Simulation summary

monoclinic SnSi5C6 (Cm) | PET-OMat-S (machine-learned potential) | formation energy -0.04 eV/atom
cubic La2MnGa6 (Fm-3m) | MACE-MPA-0 (machine-learned potential) | formation energy -0.59 eV/atom
B3P2N (Cmc21) | PBEsol | formation energy -0.46 eV/atom
In2S3 (R-3c) | SevenNet-l3i5+D3(BJ) (machine-learned potential) | formation energy -0.66 eV/atom [measured: In2S3 (I41/amd): formation enthalpy -82.8 kcal/mol, or -0.718 eV/atom (Knudsen mass spectrometry)]
monoclinic InAl3Ga2N6 (Cm) | MACE-MPA-0 (machine-learned potential) | formation energy -0.87 eV/atom
Zn4S3O (P3m1) | PBEsol | formation energy -0.89 eV/atom
monoclinic WMoN (P2/m) | RPBE (remark: doubtful: it includes the strain energy of another functional's geometry) | formation energy -0.07 eV/atom
hexagonal ThHg2 (P63/mmc) | PBEsol | formation energy -0.39 eV/atom
monoclinic HfSiO4 (P21/c) | rSCAN (remark: doubtful: it includes the strain energy of another functional's geometry) | formation energy -3.16 eV/atom [measured: HfSiO4 (hafnon (zircon structure), I41/amd): formation enthalpy -2050.6 kJ/mol, or -3.5422 eV/atom (298 K, drop solution calorimetry)]
TiSi2-type TiGe2 | WC (remark: doubtful: it includes the strain energy of another functional's geometry) | formation energy -0.49 eV/atom
rhombohedral InSbSTe2 (R3m) | MS2 (remark: doubtful: it includes the strain energy of another functional's geometry) | formation energy -0.19 eV/atom
trigonal ordered ZnSe0.5Te0.5 (P3m1) | PW91 | formation energy -0.50 eV/atom
rhombohedral Ga2Al3PSb4 (R3m) | PET-OMat-S (machine-learned potential) | formation energy -0.19 eV/atom
VPd3Ni2Ge3 (Amm2) | PBEsol | formation energy -0.34 eV/atom
In5N4As (Imm2) | r2SCAN (remark: doubtful: it includes the strain energy of another functional's geometry) | formation energy -0.04 eV/atom
Fe2Ni (Cmme) | LDA (remark: doubtful: it includes the strain energy of another functional's geometry) | formation energy 0.05 eV/atom